Simulation summary

CuAu-I ordered InGaAs$_2$ in P$\bar{4}$m2, C–C complex (C$_\text{As}$–C$_\text{As}$), atomically ordered alloy, global-minimum geometry for each charge state q | r2SCAN (remark: not checked against measurements) | relaxation volume (charge state +2, electron reservoir at the VBM): -6.4 Å3 | relaxation volume at charge +2, Fermi level at the bottom of the conduction band: 24.4 Å3 | rate of change of the formation energy with equibiaxial tensile strain in (001), charge +2, Fermi level at the top of the valence band: -48 meV/% | strain coefficient of the formation energy (tension positive) for uniaxial loading along [100] of the tetragonal cell with free lateral relaxation, most negative or least positive over orientations, charge +2, Fermi level at E$_V$: -46 meV/% | max ∂E$_{form}$/∂ε for uniaxial stress along tetragonal [100], tension positive, maximum taken over orientations, charge state q = +2, ε$_F$ = VBM: -1 meV/%
RhAl in Pm$\bar{3}$m, Ni impurity, rich limits from the elemental reference phases or the onset of spontaneous vacancy formation, neglecting secondary compound phases | optB86b-vdW on r²SCAN geometries (remark: the same calculation in r2SCAN missed its lab check; this route is in doubt) | activation energy for Rh-vacancy-mediated diffusion at equilibrium under Rh-rich conditions, referenced to the most stable site: 6.40 eV | Al-rich equilibrium activation enthalpy of diffusion via V_Rh, with its most stable site as the zero of energy: 3.21 eV
Si-substituted Pca2₁ Hf$_{0.75}$Zr$_{0.25}$O$_2$, 6.25% of cation sites, zero stress, single Hf$_{23}$Zr$_7$Si$_2$O$_{64}$ SQS, homogeneous polarization switching via the tetragonal phase | r2SCAN (remark: the same calculation in r2SCAN+rVV10 missed its lab check; the tetragonal structure is distorted; real films switch at far lower fields) | intrinsic E$_c$ from the steepest slope of the path (forward): 37.4 MV/cm | homogeneous-switching coercive field from the path's steepest slope, backward: 13.5 MV/cm
monoclinic ZrO$_2$($\bar{1}$11) hydroxylated to 4.5 bridged OH groups/nm², surface Zr atom (bonded to 6 O, and to Cl of the adsorbate; 1.5 Å below the adsorbate-free surface's top heavy atom; one of 2 alike) beside intact adsorbed TiCl4, θ = 0.75 nm⁻² | r²SCAN+rVV10 (remark: a bond of the surface opens) | minimum bond distance r$_{min}$(Zr–O): 2.03 Å | largest bond length d(Zr–O): 2.29 Å | interatomic distance of the Zr-Cl bond (substrate to adsorbate): 2.90 Å
amorphous In-Ga-Zn oxide (In:Ga:Zn = 1:3:6), Zn atom (bonded to 4 O; 3.48 Å from the defect) at an O vacancy (charge +2; the missing O was bonded to 1 In, 1 Ga and 2 Zn; nearest metals Ga at 2.2 Å, Zn at 2.2 Å, Zn at 2.3 Å, In at 2.5 Å and Zn at 2.9 Å) | r2SCAN (remark: such values missed their lab check; a learned potential made the glass) | ⁶⁷Zn quadrupole coupling C_Q (eQV_zz/h): 24.5 MHz | EFG asymmetry parameter η: 0.87
a-In-Ga-Zn-O (In:Ga:Zn = 4:1:1) containing an F_i defect, avg. over sites | HSE06 (remark: a learned potential made the glass; not checked against measurements; a lower hop is often missed; one hop doesn't show how mobile it is) | lowest E$_m$ for one F hop, q = -1: 0.99 eV
C substituting for Si close to the interface between Al$_2$O$_3$ and 4H-SiC(0001), Si face ((0001)) of 4H-SiC in contact with Al$_2$O$_3$, interface 1, 1.0 Å in on the 4H-SiC side, 3 C + 1 O neighbours bonded | HSE06 (remark: one site in one model; includes a wider rearrangement of the stack; not converged with the cell's size; an unsure charge correction; this method missed its lab check) | 0/-2 CTL referenced to the 4H-SiC VBM: 2.60 eV | E$_C$ − ε(0/-2) of 4H-SiC: 0.54 eV | (0/-2) charge transition level above the VBM of amorphous Al$_2$O$_3$: 4.19 eV | E$_{CBM}$(a-Al$_2$O$_3$) − ε(0/-2): 1.25 eV
SiO$_2$ on Si$_{0.75}$Ge$_{0.25}$(110) biaxially strained to the Si lattice constant, Si atom (bonded to 1 H at 1.60 Å, 1 O at 1.63 Å and 2 Si at 2.33 to 2.34 Å; bonded to the added H; 0.4 Å into the Si0.75Ge0.25 from the interface) at interstitial H (charge +1; 1.4 Å into the Si0.75Ge0.25 from the interface) in a stack | HSE06 (remark: one small model of the interface) | ground-state intrinsic atomic orbital (IAO) charge on the silicon atom: 0.75 e